Calculated properties

The (210) surface of ZnMn3Al8O16 (space group P-4m2) was studied in r²SCAN+U (remark: may be polar), where its specific surface energy equals 1.84 J/m2.
Within r2SCAN, the (111) face of Al4CoFe3 (space group P4/mmm) is found to have a specific surface energy of 2.33 J/m2.
Within r2SCAN, the (111) face of AlCa2MgS8ScSi (space group P21/m) is found to have a specific surface energy of 0.68 J/m2.
The (001) face of Cu2PaRbS4 (space group Cmcm) was studied in r2SCAN, where its specific surface energy equals 0.18 J/m2.
Within r2SCAN, the (10-10) face of C2TiW (space group P63/mmc) is found to have a specific surface energy of 3.08 J/m2.
Within r2SCAN, the (11-20) face of Hf3O (space group R-3c) is found to have a specific surface energy of 2.10 J/m2.
Within r²SCAN+rVV10, the (001) face of Bi11F24O6Tl (space group P1) is found to have a specific surface energy of 0.56 J/m2.
Within r2SCAN, the (0001) face of CsSc2SnTe2 (space group P-3m1) is found to have a specific surface energy of 0.37 J/m2.
Within r2SCAN, the (001) face of BaCs2Si2SrTe6 (space group C2) (remark: may be polar) is found to have a specific surface energy of 0.55 J/m2.
Within r2SCAN, the (001) surface of Ta2Ru3Hg2 (space group I4/mmm) is found to have a specific surface energy of 0.43 J/m2.
Within r2SCAN, the (001) face of Al2Hg2Ni3 (space group I4/mmm) (without spin polarization) is found to have a specific surface energy of 0.55 J/m2.
Within r²SCAN+rVV10, the (100) face of cubic perovskite NbO3Sr is found to have a specific surface energy of 1.49 J/m2.
The (103) face of LuN8Sc5W (space group Immm) was studied in r2SCAN, where its specific surface energy equals 1.96 J/m2.
The (100) surface of Sr2YAlO5 (space group Imma) was studied in r2SCAN, where its specific surface energy equals 1.11 J/m2.
The (310) face of AlW3 (space group Pm-3n) was studied in r2SCAN, where its specific surface energy equals 3.30 J/m2.
Within r2SCAN, the (001) face of AlCoO3 (space group Pna21) (without spin polarization) (remark: may be polar) is found to have a specific surface energy of 1.63 J/m2.